formula; space group; case; method; remark; result
silicon; Fd3̄m, No. 227; cleavage fracture on a (111) plane decorated with Ge_Si substitutional defects, 1.95 Ge per nm² or 1 per 4 primitive cells of the plane, neutral cell, cut between atomic planes 2.36 Å apart, with Ge on the relaxed surface after cleaving; r²SCAN; -; "partial charge on germanium from Bader analysis -0.17 e; shortest Ge-Si interatomic distance 2.36 Å; vertical position of Ge with respect to the outermost host atom (positive outward) 0.30 Å"
an extra Ge atom in amorphous TiN; -; relaxed from the largest voids, mean over sites; r²SCAN; a learned potential made the glass; "q_Bader(Ge) at the energy minimum 0.07 e; volume of the Bader basin of Ge at its resting site 17.2 Å³; magnetic moment of Ge at rest 0.0 Bohr magnetons; nearest-neighbor distance of Ge in the relaxed structure 1.96 Å"
aluminum phosphide; F4̄3m, No. 216; substitutional Ge on the P site at the (111) intrinsic stacking fault, charge -1; r2SCAN (VASP); -; "germanium Bader net charge at the nearest site to the fault plane -2.3 e; d_min(Ge–Al) at the site closest to the fault plane 2.390 Å; off-site shift Δr(Ge) at the site closest to the fault 0.00 Å; Bader charge on Ge in the bulk-like region far from the fault -2.3 e; d_min(Ge–Al) far from the fault 2.387 Å; distance of the Ge atom from its ideal site in the bulk-like region far from the fault 0.00 Å"
α-quartz silica; -; Ga-Ge pair (Ga_{Si}–Ge_{Si}), charge -1, atom: Ge with 4 O at 1.70 to 1.76 Å, part of the defect; r²SCAN; -; Ge Bader charge q (ground state) 2.54 e
interstitial Ge impurity in hydrogenated silicon nitride dielectric (amorphous SiN:H, [H] = 20 at.%); -; charge 0, mean over cells; r²SCAN; "the glass is a bond-switching model; the guest binds to a flaw of the glass in some cells"; "Q_Bader(Ge) at the initial minimum of the migration path 0.84 e; total magnetic moment in the initial state of migration 0 Bohr magnetons; closest-atom distance from Ge at the starting site for migration 1.66 Å; initial-state strain energy of the glass matrix for migration 5.25 eV"
diamond-cubic germanium; Fd3̄m, No. 227; N on a lattice site (N_{Ge}), at the measured lattice, charge +1; r²SCAN; -; "avg. Bader charge (4 Ge sites, 2.1 Å from defect center) 0.36 e; avg. Bader charge (11 Ge sites, 3.9 Å from defect center) -0.01 e"
TaSi2; P6222; Ge migration by the vacancy mechanism, on Si's site, paired with a vacancy of Si; r²SCAN; -; "QTAIM (Bader) net atomic charge of Ge at the saddle point -0.54 e; Ge magnetic moment at the saddle point 0.0 Bohr magnetons; saddle-point relaxation volume 2.0 Å³; closest Ge-Si contact in the saddle-point configuration 2.59 Å; closest Ge-Ta contact in the saddle-point configuration 2.62 Å"
interstitially incorporated Ge in amorphous Ru₅₀Ta₅₀; -; relaxed from the largest voids, mean over sites; r²SCAN; a learned potential made the glass; "q_Bader(Ge) at the energy minimum -0.53 e; volume of the Bader basin of Ge at its resting site 14.9 Å³; magnetic moment of Ge at rest 0.0 Bohr magnetons; nearest-neighbor distance of Ge in the relaxed structure 2.43 Å"